Computed values

- tetragonal TaAs2 (tantalum diarsenide) (I4/mmm): r2SCAN+rVV10 (remark: doubtful) average band velocity magnitude at EF 9.339 10⁵ m/s
- tetragonal NiCu (I41/amd): GGA-PBEsol average band velocity magnitude at EF 1.985 10⁵ m/s
- hexagonal ThCo2 (P6/mmm): GGA-PBEsol average band velocity magnitude at EF 1.443 10⁵ m/s
- CrB-type YbSi: r²SCAN (remark: doubtful) average band velocity magnitude at EF 0.754 10⁵ m/s
- trigonal CoZnO2 (P3m1), -3% equibiaxial strain in (0001), other strain components zero: DFT-LDA (remark: not the ground state) average band velocity magnitude at EF 2.110 10⁵ m/s, electron spin polarization in an energy window around EF -16.69 %, highest spin moment of any atom 1.803 μ_B, strain-induced change in total energy 21.43 meV/atom, mean in-plane stress σ∥ (positive = tensile) -11.18 GPa
- orthorhombic CaMnBiBr (Pmm2): GGA-PBE (remark: not the ground state) average band velocity magnitude at EF 1.759 10⁵ m/s, highest spin moment of any atom 4.249 μ_B
- B2 cobalt monoaluminide: GGA-PBEsol (remark: doubtful) average band velocity magnitude at EF 2.905 10⁵ m/s
- ZrN (P63/mmc), started as P-3m1: LAK (remark: doubtful) average band velocity magnitude at EF 4.506 10⁵ m/s
- tetragonal CdSiSb2 (P4/mmm): PBE+SOC (remark: doubtful) average band velocity magnitude at EF 9.052 10⁵ m/s
- tetragonal ordered HgS0.5Te0.5 (P4/mmm): GGA-PBE average band velocity magnitude at EF 6.257 10⁵ m/s
- rhombohedral TiTe2 (titanium(IV) telluride) (R3m): RPBE average band velocity magnitude at EF 2.540 10⁵ m/s
- InAl2 (I4/mmm), at 12 GPa: r2SCAN+rVV10 (remark: doubtful) average band velocity magnitude at EF 12.24 10⁵ m/s